Relaxed structures from a DFT study of the etch step *GaF + *NH + HF(g) + H2O(g) → *GaF-F + *NH-H + H2O(g) (HF splitting its H-F bond over GaF and NH, with H2O as the proton's relay) on GaN(10-10), with one F on each top Ga and one H on each top N

They can include metastable forms, forms that only their symmetry keeps from distorting, and reference structures, such as a clean host or a free molecule. Many lattices were held, and may come from another functional. Learned potentials proposed many of the starting structures, and made any amorphous part.

A slab (13 F, 48 Ga, 15 H, 48 N and 1 O atoms), relaxed in r2SCAN+rVV10 with the first 60 atoms held:
125
Lattice="10.8451 0 0 -4.9375 9.0948 0 0 0 30" pbc="T T F"
F 1.775 0.061 6
F 4.566 1.577 6
F 7.358 3.093 6
F -0.695 4.609 6
F 2.098 6.124 6
F 4.889 7.641 6
H 8.356 1.256 6.646
H 0.303 2.772 6.646
H 3.095 4.287 6.646
H 5.887 5.803 6.646
H -2.166 7.319 6.646
H 0.626 8.835 6.646
Ga 1.409 0.735 7.594
N 8.537 0.923 7.599
Ga 4.201 2.25 7.594
N 0.484 2.439 7.599
Ga 6.993 3.766 7.594
N 3.276 3.954 7.599
Ga -1.06 5.282 7.594
N 6.068 5.47 7.599
Ga 1.732 6.798 7.594
N -1.985 6.986 7.599
Ga 4.524 8.314 7.594
N 0.807 8.502 7.599
Ga 6.811 0.772 8.478
N 3.098 0.953 8.52
Ga -1.242 2.288 8.478
N 5.89 2.469 8.52
Ga 1.55 3.803 8.478
N -2.163 3.984 8.52
Ga 4.343 5.319 8.478
N 0.629 5.5 8.52
Ga -3.711 6.835 8.478
N 3.421 7.016 8.52
Ga -0.918 8.351 8.478
N -4.632 8.532 8.52
Ga 0 0 10.345
N 7.122 0.199 10.312
Ga 2.792 1.516 10.345
N -0.931 1.714 10.311
Ga 5.585 3.031 10.345
N 1.862 3.23 10.311
Ga -2.469 4.547 10.345
N 4.654 4.746 10.312
Ga 0.324 6.063 10.345
N -3.399 6.262 10.312
Ga 3.116 7.579 10.345
N -0.607 7.778 10.311
Ga 5.423 0 11.237
Ga 8.214 1.516 11.238
Ga 0.162 3.032 11.237
Ga 2.954 4.548 11.237
Ga 5.746 6.063 11.238
Ga -2.307 7.579 11.237
N 1.7 0.198 11.264
N 4.492 1.714 11.264
N 7.284 3.23 11.265
N -0.769 4.745 11.264
N 2.024 6.261 11.264
N 4.816 7.777 11.264
Ga 1.399 0.751 13.097
N 8.512 0.957 13.073
Ga 4.192 2.27 13.099
N 0.466 2.466 13.07
Ga 6.98 3.794 13.099
N 3.266 3.986 13.072
Ga -1.072 5.305 13.097
N 6.058 5.514 13.083
Ga 1.717 6.822 13.095
N -1.999 7.018 13.077
Ga 4.504 8.337 13.094
N 0.79 8.532 13.07
Ga 6.809 0.753 14.011
N 3.104 0.943 14.018
Ga 9.602 2.282 13.985
N 5.892 2.477 14.021
Ga 1.566 3.778 13.987
N -2.171 4 14.036
Ga 4.351 5.311 13.99
N 0.634 5.488 14.011
Ga -3.686 6.829 14.019
N 3.414 7.021 14.025
Ga -0.896 8.324 14.012
N 6.207 8.529 14.013
Ga 10.814 0.024 15.826
N 7.072 0.208 15.838
Ga 2.803 1.508 15.849
N 9.9 1.718 15.804
N 1.88 3.21 15.813
N 4.675 4.744 15.825
Ga 0.334 6.052 15.84
N -0.581 7.735 15.827
Ga 5.588 3.033 15.853
Ga -2.47 4.583 15.873
N -3.375 6.3 15.883
Ga 3.054 7.614 15.851
N 1.664 0.177 16.709
Ga 8.209 1.479 16.734
N 4.522 1.699 16.739
Ga 0.185 2.981 16.726
Ga 2.977 4.508 16.739
N -0.729 4.686 16.731
Ga 5.735 6.093 16.681
N 2.052 6.197 16.723
N 4.794 7.774 16.715
N 7.306 3.212 16.754
Ga -2.211 7.64 16.877
Ga 0.418 9.028 16.927
H 1.517 0.577 17.642
H 4.284 2.043 17.676
H 7.135 3.492 17.723
H -0.889 4.987 17.695
H 1.881 6.571 17.665
H 4.604 8.118 17.663
F -1.192 8.659 18.214
F 1.393 8.362 18.299
F 8.725 0.933 18.358
F 0.574 2.349 18.352
F 3.358 3.87 18.362
F -2.255 6.403 18.383
F 5.809 5.61 18.473
H -2.938 6.752 19.406
H 6.363 6.372 19.543
O 7.078 6.854 20.113
H -4.004 7.782 20.248

A slab (13 F, 48 Ga, 15 H, 48 N and 1 O atoms), relaxed in r2SCAN+rVV10 with the first 60 atoms held:
125
Lattice="10.8451 0 0 -4.9375 9.0948 0 0 0 30" pbc="T T F"
F 1.775 0.061 6
F 4.566 1.577 6
F 7.358 3.093 6
F -0.695 4.609 6
F 2.098 6.124 6
F 4.889 7.641 6
H 8.356 1.256 6.646
H 0.303 2.772 6.646
H 3.095 4.287 6.646
H 5.887 5.803 6.646
H -2.166 7.319 6.646
H 0.626 8.835 6.646
Ga 1.409 0.735 7.594
N 8.537 0.923 7.599
Ga 4.201 2.25 7.594
N 0.484 2.439 7.599
Ga 6.993 3.766 7.594
N 3.276 3.954 7.599
Ga -1.06 5.282 7.594
N 6.068 5.47 7.599
Ga 1.732 6.798 7.594
N -1.985 6.986 7.599
Ga 4.524 8.314 7.594
N 0.807 8.502 7.599
Ga 6.811 0.772 8.478
N 3.098 0.953 8.52
Ga -1.242 2.288 8.478
N 5.89 2.469 8.52
Ga 1.55 3.803 8.478
N -2.163 3.984 8.52
Ga 4.343 5.319 8.478
N 0.629 5.5 8.52
Ga -3.711 6.835 8.478
N 3.421 7.016 8.52
Ga -0.918 8.351 8.478
N -4.632 8.532 8.52
Ga 0 0 10.345
N 7.122 0.199 10.312
Ga 2.792 1.516 10.345
N -0.931 1.714 10.311
Ga 5.585 3.031 10.345
N 1.862 3.23 10.311
Ga -2.469 4.547 10.345
N 4.654 4.746 10.312
Ga 0.324 6.063 10.345
N -3.399 6.262 10.312
Ga 3.116 7.579 10.345
N -0.607 7.778 10.311
Ga 5.423 0 11.237
Ga 8.214 1.516 11.238
Ga 0.162 3.032 11.237
Ga 2.954 4.548 11.237
Ga 5.746 6.063 11.238
Ga -2.307 7.579 11.237
N 1.7 0.198 11.264
N 4.492 1.714 11.264
N 7.284 3.23 11.265
N -0.769 4.745 11.264
N 2.024 6.261 11.264
N 4.816 7.777 11.264
Ga 1.398 0.749 13.104
N 8.507 0.941 13.063
Ga 4.193 2.262 13.101
N 0.464 2.464 13.064
Ga 6.96 3.798 13.089
N 3.28 3.985 13.058
Ga -1.077 5.312 13.087
N 6.065 5.53 13.099
Ga 1.722 6.841 13.085
N -2.005 7.023 13.086
Ga 4.516 8.329 13.101
N 0.765 8.536 13.086
Ga 1.57 3.799 13.944
Ga 6.806 0.75 14.007
N 3.096 0.943 14.042
Ga 9.588 2.275 13.958
N 5.888 2.474 14.024
N 8.661 3.994 13.994
Ga 4.351 5.314 13.992
N 0.641 5.504 13.967
N 3.414 7.025 14.031
N -4.627 8.53 14.047
Ga -3.668 6.833 14.064
Ga -0.922 8.312 14.059
N 7.069 0.199 15.834
Ga 2.804 1.587 15.842
N 9.869 1.707 15.771
N 1.882 3.269 15.764
Ga 8.359 4.541 15.824
N 4.665 4.741 15.815
Ga 0.361 6.054 15.791
Ga 10.778 0.013 15.855
Ga 5.58 3.035 15.86
N -3.357 6.292 15.944
Ga 3.071 7.614 15.866
N -0.628 7.703 15.885
Ga 0.159 3.025 16.603
N -0.729 4.683 16.581
Ga 8.197 1.484 16.738
N 4.513 1.688 16.742
N 7.299 3.205 16.744
Ga 2.968 4.534 16.738
Ga 5.738 6.047 16.734
N 2.045 6.218 16.731
N 4.805 7.74 16.739
N 1.486 0.587 16.856
Ga 0.416 9.03 16.857
Ga -2.066 7.174 17.174
H -2.946 9.08 17.5
H 1.106 1.235 17.581
H -0.873 4.935 17.573
H 4.294 2.03 17.685
H 7.133 3.537 17.699
H 1.837 6.581 17.67
H 4.65 8.084 17.695
F -1.459 8.64 18.203
F 8.701 0.862 18.327
F 0.435 2.582 18.324
F 3.327 3.808 18.325
F 1.201 8.369 18.325
F 5.99 5.344 18.388
F -1.663 6.007 18.51
O -3.716 7.582 18.746
H 6.8 6.69 18.997
H -3.109 7.857 19.448

A slab (13 F, 48 Ga, 15 H, 48 N and 1 O atoms), relaxed in r2SCAN+rVV10 with the first 60 atoms held:
125
Lattice="10.8451 0 0 -4.9375 9.0948 0 0 0 30" pbc="T T F"
F 1.775 0.061 6
F 4.566 1.577 6
F 7.358 3.093 6
F -0.695 4.609 6
F 2.098 6.124 6
F 4.889 7.641 6
H 8.356 1.256 6.646
H 0.303 2.772 6.646
H 3.095 4.287 6.646
H 5.887 5.803 6.646
H -2.166 7.319 6.646
H 0.626 8.835 6.646
Ga 1.409 0.735 7.594
N 8.537 0.923 7.599
Ga 4.201 2.25 7.594
N 0.484 2.439 7.599
Ga 6.993 3.766 7.594
N 3.276 3.954 7.599
Ga -1.06 5.282 7.594
N 6.068 5.47 7.599
Ga 1.732 6.798 7.594
N -1.985 6.986 7.599
Ga 4.524 8.314 7.594
N 0.807 8.502 7.599
Ga 6.811 0.772 8.478
N 3.098 0.953 8.52
Ga -1.242 2.288 8.478
N 5.89 2.469 8.52
Ga 1.55 3.803 8.478
N -2.163 3.984 8.52
Ga 4.343 5.319 8.478
N 0.629 5.5 8.52
Ga -3.711 6.835 8.478
N 3.421 7.016 8.52
Ga -0.918 8.351 8.478
N -4.632 8.532 8.52
Ga 0 0 10.345
N 7.122 0.199 10.312
Ga 2.792 1.516 10.345
N -0.931 1.714 10.311
Ga 5.585 3.031 10.345
N 1.862 3.23 10.311
Ga -2.469 4.547 10.345
N 4.654 4.746 10.312
Ga 0.324 6.063 10.345
N -3.399 6.262 10.312
Ga 3.116 7.579 10.345
N -0.607 7.778 10.311
Ga 5.423 0 11.237
Ga 8.214 1.516 11.238
Ga 0.162 3.032 11.237
Ga 2.954 4.548 11.237
Ga 5.746 6.063 11.238
Ga -2.307 7.579 11.237
N 1.7 0.198 11.264
N 4.492 1.714 11.264
N 7.284 3.23 11.265
N -0.769 4.745 11.264
N 2.024 6.261 11.264
N 4.816 7.777 11.264
Ga 1.396 0.756 13.099
N 8.52 0.956 13.071
Ga 4.188 2.275 13.101
N 0.467 2.472 13.075
Ga 6.979 3.789 13.099
N 3.256 3.987 13.075
Ga -1.072 5.304 13.097
N 6.049 5.503 13.072
Ga 1.719 6.821 13.099
N -2.003 7.018 13.071
Ga 4.512 8.336 13.097
N 0.789 8.535 13.072
Ga 6.819 0.762 13.992
N 3.095 0.958 14.024
Ga -1.235 2.275 13.993
N 5.888 2.476 14.031
Ga 1.56 3.783 14.002
N 8.679 3.987 14.024
Ga 4.351 5.304 13.994
N 0.63 5.499 14.024
Ga -3.706 6.825 13.992
N 3.421 7.019 14.025
Ga -0.913 8.338 13.992
N 6.208 8.538 14.029
N 7.128 0.203 15.816
N -0.926 1.715 15.825
N 1.867 3.217 15.846
N 4.65 4.743 15.826
N 7.44 6.261 15.816
N -0.609 7.778 15.818
Ga 10.836 0.013 15.867
Ga 2.795 1.512 15.867
Ga 5.578 3.047 15.87
Ga -2.481 4.568 15.854
Ga 0.309 6.086 15.851
Ga 3.107 7.602 15.855
N 1.71 0.157 16.731
Ga 8.225 1.499 16.749
N 4.522 1.681 16.731
Ga 0.161 3.022 16.741
N 7.305 3.205 16.747
Ga 2.958 4.546 16.737
N -0.755 4.723 16.728
Ga 5.756 6.045 16.75
N 2.033 6.24 16.726
N 4.826 7.746 16.747
Ga 0.498 9.069 16.748
Ga -2.295 7.557 16.753
H 1.639 0.465 17.71
H 4.303 1.905 17.71
H 7.124 3.546 17.699
H -0.946 5.067 17.677
H 1.849 6.586 17.676
H 4.64 8.085 17.698
F 8.621 0.828 18.349
F 6.104 5.348 18.349
F -1.932 6.796 18.32
F 0.937 8.353 18.317
F 0.422 2.475 18.429
F 3.274 4.03 18.425
F 3.129 0.894 19.005
H 2.772 1.557 19.688
H 1.331 2.623 20.066
H 2.666 3.347 20.053
O 2.218 2.587 20.463

A slab (13 F, 48 Ga, 15 H, 48 N and 1 O atoms), relaxed in r2SCAN+rVV10 with the first 60 atoms held:
125
Lattice="10.8451 0 0 -4.9375 9.0948 0 0 0 30" pbc="T T F"
F 1.775 0.061 6
F 4.566 1.577 6
F 7.358 3.093 6
F -0.695 4.609 6
F 2.098 6.124 6
F 4.889 7.641 6
H 8.356 1.256 6.646
H 0.303 2.772 6.646
H 3.095 4.287 6.646
H 5.887 5.803 6.646
H -2.166 7.319 6.646
H 0.626 8.835 6.646
Ga 1.409 0.735 7.594
N 8.537 0.923 7.599
Ga 4.201 2.25 7.594
N 0.484 2.439 7.599
Ga 6.993 3.766 7.594
N 3.276 3.954 7.599
Ga -1.06 5.282 7.594
N 6.068 5.47 7.599
Ga 1.732 6.798 7.594
N -1.985 6.986 7.599
Ga 4.524 8.314 7.594
N 0.807 8.502 7.599
Ga 6.811 0.772 8.478
N 3.098 0.953 8.52
Ga -1.242 2.288 8.478
N 5.89 2.469 8.52
Ga 1.55 3.803 8.478
N -2.163 3.984 8.52
Ga 4.343 5.319 8.478
N 0.629 5.5 8.52
Ga -3.711 6.835 8.478
N 3.421 7.016 8.52
Ga -0.918 8.351 8.478
N -4.632 8.532 8.52
Ga 0 0 10.345
N 7.122 0.199 10.312
Ga 2.792 1.516 10.345
N -0.931 1.714 10.311
Ga 5.585 3.031 10.345
N 1.862 3.23 10.311
Ga -2.469 4.547 10.345
N 4.654 4.746 10.312
Ga 0.324 6.063 10.345
N -3.399 6.262 10.312
Ga 3.116 7.579 10.345
N -0.607 7.778 10.311
Ga 5.423 0 11.237
Ga 8.214 1.516 11.238
Ga 0.162 3.032 11.237
Ga 2.954 4.548 11.237
Ga 5.746 6.063 11.238
Ga -2.307 7.579 11.237
N 1.7 0.198 11.264
N 4.492 1.714 11.264
N 7.284 3.23 11.265
N -0.769 4.745 11.264
N 2.024 6.261 11.264
N 4.816 7.777 11.264
Ga 1.4 0.755 13.098
N 8.517 0.955 13.072
Ga 4.191 2.275 13.101
N 0.468 2.47 13.072
Ga 6.979 3.787 13.1
N 3.262 3.989 13.076
Ga -1.071 5.303 13.098
N 6.051 5.502 13.071
Ga 1.72 6.821 13.099
N -2 7.018 13.073
Ga 4.508 8.335 13.096
N 0.79 8.534 13.074
Ga 6.818 0.758 13.998
N 3.102 0.955 14.024
Ga -1.235 2.274 13.989
N 5.888 2.474 14.037
Ga 1.562 3.785 13.996
N 8.679 3.986 14.026
Ga 4.356 5.306 14
N 0.628 5.5 14.025
Ga -3.703 6.821 13.99
N 3.419 7.018 14.029
Ga -0.908 8.335 14
N 6.209 8.532 14.013
Ga 10.833 0.012 15.844
N 7.115 0.202 15.827
N 9.914 1.711 15.815
N 1.872 3.222 15.825
N 4.668 4.746 15.836
N 7.446 6.256 15.816
N -0.605 7.772 15.834
Ga 2.793 1.521 15.862
Ga 5.577 3.041 15.876
Ga -2.473 4.562 15.858
Ga 0.315 6.074 15.859
Ga 3.095 7.599 15.86
N 1.709 0.159 16.698
Ga 8.23 1.492 16.747
Ga 0.178 3.001 16.745
Ga 2.967 4.528 16.746
N -0.746 4.704 16.734
Ga 5.76 6.06 16.745
N 2.039 6.225 16.736
N 4.821 7.753 16.726
N 4.512 1.681 16.758
N 7.305 3.203 16.757
Ga -2.297 7.56 16.75
Ga 0.489 9.071 16.778
H 1.542 0.475 17.659
H 4.296 1.985 17.715
H 7.14 3.522 17.718
H -0.934 5.046 17.684
H 1.853 6.573 17.685
H 4.666 8.096 17.681
F -1.971 6.742 18.313
F 0.961 8.336 18.331
F 8.615 0.834 18.36
F 0.516 2.335 18.359
F 3.367 3.904 18.362
F 6.143 5.574 18.431
F 3.184 0.37 19.12
H -2.496 8.946 19.43
H 6.883 7.232 19.46
O -3.967 8.204 19.459
H 6.2 8.495 20.079

A slab (13 F, 48 Ga, 15 H, 48 N and 1 O atoms), relaxed in r2SCAN+rVV10 with the first 60 atoms held:
125
Lattice="10.8451 0 0 -4.9375 9.0948 0 0 0 30" pbc="T T F"
F 1.775 0.061 6
F 4.566 1.577 6
F 7.358 3.093 6
F -0.695 4.609 6
F 2.098 6.124 6
F 4.889 7.641 6
H 8.356 1.256 6.646
H 0.303 2.772 6.646
H 3.095 4.287 6.646
H 5.887 5.803 6.646
H -2.166 7.319 6.646
H 0.626 8.835 6.646
Ga 1.409 0.735 7.594
N 8.537 0.923 7.599
Ga 4.201 2.25 7.594
N 0.484 2.439 7.599
Ga 6.993 3.766 7.594
N 3.276 3.954 7.599
Ga -1.06 5.282 7.594
N 6.068 5.47 7.599
Ga 1.732 6.798 7.594
N -1.985 6.986 7.599
Ga 4.524 8.314 7.594
N 0.807 8.502 7.599
Ga 6.811 0.772 8.478
N 3.098 0.953 8.52
Ga -1.242 2.288 8.478
N 5.89 2.469 8.52
Ga 1.55 3.803 8.478
N -2.163 3.984 8.52
Ga 4.343 5.319 8.478
N 0.629 5.5 8.52
Ga -3.711 6.835 8.478
N 3.421 7.016 8.52
Ga -0.918 8.351 8.478
N -4.632 8.532 8.52
Ga 0 0 10.345
N 7.122 0.199 10.312
Ga 2.792 1.516 10.345
N -0.931 1.714 10.311
Ga 5.585 3.031 10.345
N 1.862 3.23 10.311
Ga -2.469 4.547 10.345
N 4.654 4.746 10.312
Ga 0.324 6.063 10.345
N -3.399 6.262 10.312
Ga 3.116 7.579 10.345
N -0.607 7.778 10.311
Ga 5.423 0 11.237
Ga 8.214 1.516 11.238
Ga 0.162 3.032 11.237
Ga 2.954 4.548 11.237
Ga 5.746 6.063 11.238
Ga -2.307 7.579 11.237
N 1.7 0.198 11.264
N 4.492 1.714 11.264
N 7.284 3.23 11.265
N -0.769 4.745 11.264
N 2.024 6.261 11.264
N 4.816 7.777 11.264
Ga 1.397 0.755 13.1
N 8.518 0.954 13.071
Ga 4.189 2.274 13.101
N 0.466 2.47 13.072
Ga 6.98 3.788 13.099
N 3.259 3.987 13.072
Ga -1.071 5.303 13.098
N 6.053 5.504 13.071
Ga 1.719 6.822 13.099
N -2.001 7.018 13.073
Ga 4.512 8.336 13.098
N 0.788 8.534 13.074
Ga 6.818 0.758 13.994
N 3.097 0.954 14.026
Ga 9.61 2.273 13.992
N 5.89 2.473 14.028
Ga 1.56 3.784 13.996
N -2.165 3.987 14.025
Ga 4.353 5.307 13.991
N 0.629 5.501 14.026
Ga -3.703 6.823 13.994
N 3.419 7.02 14.026
Ga -0.911 8.335 13.996
N 6.21 8.534 14.027
N 7.119 0.195 15.822
N 9.911 1.708 15.818
N 1.866 3.218 15.824
N 4.661 4.747 15.816
N -3.393 6.26 15.822
N -0.605 7.773 15.833
Ga 10.834 0.013 15.863
Ga 2.789 1.519 15.869
Ga 5.58 3.051 15.864
Ga -2.475 4.56 15.857
Ga 0.316 6.075 15.857
Ga 3.107 7.595 15.859
N 1.705 0.16 16.731
Ga 8.226 1.494 16.749
N 4.52 1.693 16.731
Ga 0.173 3.003 16.746
N 7.306 3.201 16.747
Ga 2.97 4.522 16.74
N -0.749 4.711 16.732
Ga 5.759 6.042 16.748
N 2.041 6.226 16.731
Ga -2.3 7.566 16.747
N 4.828 7.743 16.746
Ga 0.489 9.087 16.744
H 1.604 0.489 17.701
H 4.298 1.956 17.701
H 7.121 3.54 17.698
H -0.932 5.031 17.689
H 1.873 6.552 17.688
H 4.646 8.083 17.698
F -1.927 6.825 18.349
F 0.908 8.368 18.346
F 8.557 0.794 18.351
F 0.469 2.365 18.371
F 3.343 3.928 18.365
F 6.163 5.383 18.351
F 3.2 0.762 18.975
H 3.546 0.129 19.678
H 0.049 8.163 20.036
H -1.289 7.438 20.055
O -0.823 8.186 20.465

A slab (13 F, 48 Ga, 15 H, 48 N and 1 O atoms), relaxed in r2SCAN+rVV10 with the first 60 atoms held:
125
Lattice="10.8451 0 0 -4.9375 9.0948 0 0 0 30" pbc="T T F"
F 1.775 0.061 6
F 4.566 1.577 6
F 7.358 3.093 6
F -0.695 4.609 6
F 2.098 6.124 6
F 4.889 7.641 6
H 8.356 1.256 6.646
H 0.303 2.772 6.646
H 3.095 4.287 6.646
H 5.887 5.803 6.646
H -2.166 7.319 6.646
H 0.626 8.835 6.646
Ga 1.409 0.735 7.594
N 8.537 0.923 7.599
Ga 4.201 2.25 7.594
N 0.484 2.439 7.599
Ga 6.993 3.766 7.594
N 3.276 3.954 7.599
Ga -1.06 5.282 7.594
N 6.068 5.47 7.599
Ga 1.732 6.798 7.594
N -1.985 6.986 7.599
Ga 4.524 8.314 7.594
N 0.807 8.502 7.599
Ga 6.811 0.772 8.478
N 3.098 0.953 8.52
Ga -1.242 2.288 8.478
N 5.89 2.469 8.52
Ga 1.55 3.803 8.478
N -2.163 3.984 8.52
Ga 4.343 5.319 8.478
N 0.629 5.5 8.52
Ga -3.711 6.835 8.478
N 3.421 7.016 8.52
Ga -0.918 8.351 8.478
N -4.632 8.532 8.52
Ga 0 0 10.345
N 7.122 0.199 10.312
Ga 2.792 1.516 10.345
N -0.931 1.714 10.311
Ga 5.585 3.031 10.345
N 1.862 3.23 10.311
Ga -2.469 4.547 10.345
N 4.654 4.746 10.312
Ga 0.324 6.063 10.345
N -3.399 6.262 10.312
Ga 3.116 7.579 10.345
N -0.607 7.778 10.311
Ga 5.423 0 11.237
Ga 8.214 1.516 11.238
Ga 0.162 3.032 11.237
Ga 2.954 4.548 11.237
Ga 5.746 6.063 11.238
Ga -2.307 7.579 11.237
N 1.7 0.198 11.264
N 4.492 1.714 11.264
N 7.284 3.23 11.265
N -0.769 4.745 11.264
N 2.024 6.261 11.264
N 4.816 7.777 11.264
Ga 1.397 0.757 13.1
N 8.518 0.956 13.072
Ga 4.186 2.276 13.099
N 0.465 2.471 13.072
Ga 6.979 3.789 13.098
N 3.258 3.99 13.072
Ga -1.072 5.305 13.097
N 6.051 5.504 13.074
Ga 1.718 6.824 13.099
N -2.005 7.018 13.073
Ga 4.511 8.335 13.1
N 0.786 8.535 13.072
Ga 6.817 0.758 13.992
N 3.096 0.96 14.029
Ga -1.235 2.273 13.995
N 5.886 2.473 14.026
Ga 1.558 3.79 13.992
N -2.165 3.988 14.025
Ga 4.349 5.309 13.994
N 0.626 5.505 14.025
Ga -3.706 6.825 13.995
N 3.415 7.021 14.029
Ga -0.915 8.339 13.993
N -4.635 8.536 14.026
N 7.116 0.198 15.819
N -0.927 1.706 15.823
N 1.863 3.234 15.818
N 4.656 4.749 15.822
N 7.444 6.26 15.831
N -0.614 7.775 15.821
Ga -0.004 0.006 15.868
Ga 2.784 1.538 15.866
Ga 5.575 3.05 15.858
Ga -2.478 4.563 15.854
Ga 0.311 6.08 15.857
Ga 3.1 7.598 15.867
N 1.726 0.176 16.731
Ga 8.226 1.494 16.746
N 4.51 1.69 16.745
Ga 0.173 3.01 16.745
N 7.302 3.2 16.732
Ga 2.961 4.532 16.744
N -0.755 4.713 16.731
Ga 5.75 6.054 16.748
N 2.031 6.232 16.745
Ga -2.305 7.569 16.746
N 4.818 7.743 16.732
Ga 0.491 9.078 16.743
H 1.505 0.437 17.702
H 4.327 2.027 17.698
H 7.12 3.522 17.688
H -0.926 5.043 17.687
H 1.848 6.569 17.698
H 4.718 8.073 17.702
F 3.364 3.873 18.347
F -1.885 6.844 18.344
F 0.82 8.381 18.347
F 8.523 0.857 18.371
F 0.544 2.412 18.37
F 6.122 5.313 18.35
F -4.51 8.325 18.973
H -4.167 7.697 19.683
H 6.761 5.912 20.063
H -2.738 6.621 20.067
O 7.228 6.655 20.479
